Task: estimate the r²SCAN+U shifted to the HSE06 gap result for triclinic Mg2CrV3O11 (P-1).
Answer: long-wavelength limit of the optical refractive index n_∞ 2.07, electronic dielectric constant 4.27, 589 nm refractive index 2.13, zero-frequency electronic birefringence Δn(0) 0.093, optical anisotropy Δn (589 nm) 0.104 and Abbe value 21

Q: What does r²SCAN+rVV10 shifted to the HSE06 gap give for monoclinic Bi2MnSe4 (C2/m)?
A: The long-wavelength limit of the optical refractive index n_∞ is 3.57, the electronic dielectric constant is 12.8, the 589 nm refractive index is 4.80, the zero-frequency electronic birefringence Δn(0) is 0.234, the optical anisotropy Δn (589 nm) is 0.221 and the absorption threshold for vertical transitions at α = 1 μm⁻¹ is 1.85 eV.